At the r2SCAN level, the (101) surface of tetragonal WSi2 (I4/mmm) (ending in Si over W) shows a directionally averaged tensile surface stress of 1.4 N/m.

At the r²SCAN+rVV10 level, the (10-2) surface of C6H6O4 (No. 11) (terminated by half a plane of H over H (out of CH), C (out of C2O), O (out of H2O), O (out of C2H2O), C2H2 (out of C2H2O), 2 H (out of H2O), CO (out of C2O), C (out of CH), CO, half a plane of H and CO) shows a directionally averaged tensile surface stress of 0.0 N/m.

According to r²SCAN+rVV10, the (010) surface of Bi3Co (No. 14) (terminated by Bi over 2 Bi) has a directionally averaged tensile surface stress of 0.6 N/m.

At the r²SCAN+rVV10 level, the (11-2) surface of La6S2Se3Si (No. 12) (terminated by La6S2Se3Si over La6S2Se3Si) shows a directionally averaged tensile surface stress of 1.0 N/m.

At the r²SCAN+rVV10 level, the (0001) surface of HfSb2Sr (No. 166) (terminated by half a plane of Sr over Sb) shows a directionally averaged tensile surface stress of 0.3 N/m.

According to r2SCAN, the (001) surface of Pt3Ta (No. 59) (terminated by 2 Pt over TaPt) has a directionally averaged tensile surface stress of 2.9 N/m.

At the r2SCAN level, the (01-12) surface of C3Ga2Zr5 (No. 166) (terminated by Ga over Zr, Zr, C and ZrC) shows a directionally averaged tensile surface stress of 1.3 N/m.

According to r2SCAN, the (011) surface of B4Mn2Ta (No. 71) (terminated by half a plane of Ta over Mn) has a directionally averaged tensile surface stress of 1.1 N/m.